Simulation summary

PBE run on HfFeAs in Pnma finished: cell length a = 6.401 Å, b-axis length = 3.893 Å, lattice constant c = 7.204 Å
PBE run on GeSiO4 in F-43m finished: enthalpy of formation = -2.14 eV atom⁻¹